DFT results

cleavage of the Al–N(CH3)2 bond in adsorbed Al(N(CH3)2)Cl2, yielding AlCl2* + N(CH3)2*, on Al/Ru-terminated RuAl(110) was studied in rev-vdW-DF2 (remark: this method puts whole depositions too far uphill), where its reaction energy (each species adsorbed separately) equals 0.57 eV.
the loss of one F atom from adsorbed CF3 to the Rh(100) surface, leaving CF2* and F* was studied in optB88-vdW//rev-vdW-DF2 (remark: not checked against measurements), where its reaction energy (each species adsorbed separately) equals -0.56 eV.
the elementary step CH2C(O)CCHCHC* + O* → CHC(O)CCHCHC* + OH* on Pt(111) was studied in rev-vdW-DF2 (remark: not checked against measurements), where its reaction energy (each species adsorbed separately) equals -0.03 eV.
Within r²SCAN+rVV10, the etch step HF(g) → F (on 1 Zr) + H (on 1 O) (HF splitting its H-F bond, starting over Zr and O) on fluorinated monoclinic ZrO2(001), with 7.5 bridging F per nm² (1.07 nm² slab model) (remark: not checked against measurements) is found to have a reaction energy (from the separated reactants to the product) of -1.52 eV.
surface Al(CH3)3 splitting into Al(CH3)2 and CH3, all adsorbed, on Al/Ni-terminated NiAl(110) precovered with 7.5 CH3 per nm² (lateral cell area: 0.94 nm²) was studied in optB88-vdW//rev-vdW-DF2 (remark: this method puts whole depositions too far uphill; the layer rearranges into a higher form than its reference, and a lower one may exist; an adsorbed state may be short-lived; the layer rearranges into a lower form than its reference; the layer has a lower arrangement that the search missed), where its reaction energy (each species adsorbed separately) equals 0.38 eV.
The reaction Zr-O + HBr → Zr-Br + H-O of one molecule with one Zr-O bond in non-crystalline Zr2Al2O7 (one 2.17 Å Zr–O bond picked for a low transition state and a low product, attacked Zr bonded to 7 O, leaving O bonded to 1 Al and 2 Zr at 99° and 138° to the bond) was studied in r²SCAN+rVV10 (remark: this method missed its lab check on reaction energies; a learned potential made the glass; other bonds change too; the search is unsure in glasses with a metal; the molecule falls apart with no barrier; the attacked bond doesn't fully break), where its reaction energy (from the free gas and the empty glass, negative if favourable) equals -0.21 eV.
Within r²SCAN+rVV10, the reaction O-Zr(NEtMe)3* + OH → O-Zr(NEtMe)2(NMeCHMe)* + H2O (hydrogen abstraction by a radical; following O-H* + Zr(NEtMe)4 → O-Zr(NEtMe)3* + HNEtMe; the grafted Zr is bonded to one O and one OH of the surface) on (101) surface of α-cristobalite SiO2 with 4.9 Q³ silanols per nm² (lateral cell size 1.63 nm²) (remark: not checked against measurements) is found to have a reaction energy (from the separated reactants to the separated products) of -1.37 eV.
the reaction Si3H8* + I* → SiH3SiH2SiH2* + HI* on Si-terminated Mo3Si(110) precovered with 5.9 I per nm² (1.35 nm² cell) was studied in rev-vdW-DF2 (remark: not checked against measurements; it may split as it lands), where its reaction energy (each species adsorbed separately) equals 0.40 eV.
Within HSE06-D3(BJ)//r²SCAN+rVV10, the reaction GeH3* → GeH2* + H* (decomposition of an adsorbed fragment; the group's H moves to a surface Si atom that is three or more bonds from its site) at the two atoms of one dimer (Si-GeH3 and Ge-H) on otherwise uncovered silicon (001) surface with 2×1 periodicity (lateral cell area of 2.36 nm²) (remark: not checked against measurements; a bare dimer is flat rather than buckled in some state) is found to have a reaction energy of 0.45 eV and a reaction energy (to the product, at the best site found) of -0.97 eV.
Within HSE06-D3(BJ)//r²SCAN+rVV10, the ligand transfer F* + HCl → Cl* + HF, which hands Cl to a top Y atom (originally bonded to 3 O and 3 F) on surface-fluorinated bixbyite Y2O3(111) (F coverage: 3.1 atoms/nm²) (A = 1.94 nm² per surface cell) (remark: not checked against measurements; the ligand ends on another atom) is found to have a reaction energy (from the separated reactants to the separated products) of -0.58 eV.
the reaction Si(CH3)3* → Si(CH3)2* + CH3* on Al/Cu-terminated η2-CuAl(001) (axes b < c < a) was studied in RPBE//rev-vdW-DF2 (remark: not checked against measurements), where its reaction energy (each species adsorbed separately) equals -0.07 eV.
cleavage of chlorine from surface-bound AlCl3, with AlCl2 and Cl both staying adsorbed, on Ni2Al3(10-11) terminated by aluminum was studied in optB88-vdW//rev-vdW-DF2 (remark: this method puts whole depositions too far uphill), where its reaction energy (each species adsorbed separately) equals 0.11 eV.
MoBr* → Mo* + Br* on Mo(111) was studied in r²SCAN+rVV10//rev-vdW-DF2 (remark: this method puts whole depositions too far uphill), where its reaction energy (each species adsorbed separately) equals 0.02 eV.
the reaction CoCl2* → CoCl* + Cl* on Co/Si-terminated CoSi(100) precovered with 8.5 Cl per nm² (1.17 nm² cell) was studied in r²SCAN+rVV10//rev-vdW-DF2 (remark: this method puts whole depositions too far uphill; the surface itself rearranges; the energy of spin polarization is rev-vdW-DF2's; the layer rearranges into a higher form than its reference, and a lower one may exist; an adsorbed state may be short-lived; the products may have a lower form, or attract; the slab's lower magnetic state isn't used; may be off by tenths of an eV, from the treatment of spin), where its reaction energy (each species adsorbed separately) equals 0.67 eV.
the reaction SiBrI* → SiI* + Br* on Si-terminated ZrSi2(021) (axes c < a < b) was studied in rev-vdW-DF2 (remark: not checked against measurements), where its reaction energy (each species adsorbed separately) equals -0.97 eV.
The ligand transfer F* + SOCl2 → Cl* + SOFCl, which hands Cl to a top Ga atom (originally bonded to 5 F) on GaF3(01-12) at its fivefold site (A = 2.01 nm² per surface cell) was studied in RPBE//r²SCAN+rVV10 (remark: not checked against measurements; the ligand ends on another atom), where its reaction energy (from the most strongly bound state found to the separated products) equals 0.14 eV.
The reaction In-O + H2 → In-H + H-O of one molecule with one In-O bond in non-crystalline In2O3 (local geometry of one site picked for a low-energy final state: 2.05 Å bond from the attacked In (5 O ligands) to the leaving O (bound to 3 In, angles to the bond 100° and 141°)) was studied in r²SCAN on r²SCAN+rVV10 geometries (remark: the same calculation in r2SCAN+rVV10 missed its lab check on reaction energies; a learned potential made the glass; other bonds change too; the search is unsure in glasses with a metal; reducing the cations instead may be far more favourable; the attacked bond doesn't fully break), where its reaction energy (from the free gas and the empty glass, negative if favourable) equals -0.32 eV.
Within rev-vdW-DF2, the reaction Co(CH3NC(CH3)NCH2)* → Co* + CH3NC(CH3)NCH2* on Co/Si-terminated CoSi2(110) (remark: this method puts whole depositions too far uphill) is found to have a reaction energy (each species adsorbed separately) of -0.69 eV.
Within r²SCAN+rVV10//rev-vdW-DF2, Hf(NH)F3(a) → HfF3(a) + NH(a), HfN(100), Hf/N termination (remark: this method puts whole depositions too far uphill) is found to have a reaction energy (each species adsorbed separately) of 1.91 eV.
Within RPBE//rev-vdW-DF2, the elementary step CH2CHCHC* → CHCHCHC* + H* on the Si-terminated (210) surface of HfSi (cell with b < c < a) (remark: not checked against measurements) is found to have a reaction energy (each species adsorbed separately) of 0.20 eV.
MoI4* + SiI3* → MoI3* + SiI4* on Si-terminated h-MoSi2(10-11) was studied in rev-vdW-DF2 (remark: this method puts whole depositions too far uphill; the surface itself rearranges; an adsorbate has partly split), where its reaction energy (each species adsorbed separately) equals 1.23 eV.
Within HSE06-D3(BJ)//r²SCAN+rVV10, the etch step (*N)(*O)2SiF + HF(g) + HF(g) → (*N)(*O)SiF2 + *OH + HF(g) (HF breaking the Si-O back bond, with a second HF as the proton's relay) on a-Si2N2O (1.7 NH2 nm⁻², 3.4 OH nm⁻², 3.4 NH nm⁻²) (at the reacting Si, whose initial neighbours F, O, O and N sit at 1.59, 1.62, 1.62 and 1.70 Å, with cleavage of the 1.62 Å bond, lateral cell area 1.18 nm²) (remark: not checked against measurements; its edge-sharing tetrahedra may be unusually reactive; one patch of a glass that a learned potential made; one site of one small amorphous model; the surface is metastable, as it has a lower form) is found to have a reaction energy (from the separated reactants to the separated products) of -0.33 eV, a reaction energy (from the separated reactants to the adsorbed products, before desorption) of -0.93 eV and a desorption energy of the gaseous product of 0.60 eV.
the reaction NiCp(NO)* → Ni(NO)* + (Cp)* on Ni(111) was studied in rev-vdW-DF2 (remark: this method puts whole depositions too far uphill; a ligand is bound by another atom than usual), where its reaction energy (each species adsorbed separately) equals -0.12 eV.
Within r²SCAN+rVV10, the reaction Zn(C2H5)2(g) → ZnC2H5* + C2H5* (dissociative adsorption; ZnC2H5 goes to the N atom and C2H5 to the Ga atom) at two top atoms that face each other across a trough (bare Ga and bare N) on clean GaN (10-10) (lateral cell area of 1.32 nm²) (remark: not checked against measurements) is found to have a reaction energy (from the separated reactants to the product) of -2.28 eV.